Calculated properties

ordered Hf0.5Ti0.5Ag [P4mm, #99]
functional: PBEsol+DMFT
theoretical E_g: 0.0 eV

CoMn2Ni intermetallic [P4/mmm, #123]
functional: PBEsol+DMFT
remark: not the ground state
theoretical E_g: 0.0 eV

HfSn2O6 [P-31m], +1.2% uniaxial strain along [0001]
functional: DFT (PBEsol)
theoretical E_g: 2.9 eV

scandium gallium sulfide Sc2GaS [C2/m, #12]
functional: hybrid DFT (HSE06)
theoretical E_g: 0.0 eV

SrPdAuAg [I-4m2], on the lattice of CaPdAuAg
functional: hybrid DFT (HSE06)
theoretical E_g: 0.0 eV

AlP [Cmc21]
functional: DFT (r2SCAN)
theoretical E_g: 2.3 eV
measured: AlP (zincblende, F-43m): band gap 2.45 eV (298 K, indirect)

AlPSe4 [I-4, #82]
functional: r2SCAN+rVV10
theoretical E_g: 1.5 eV

beryllium manganese oxide BeMn3O6 [R3, #146]
functional: hybrid DFT (HSE06)
theoretical E_g: 2.8 eV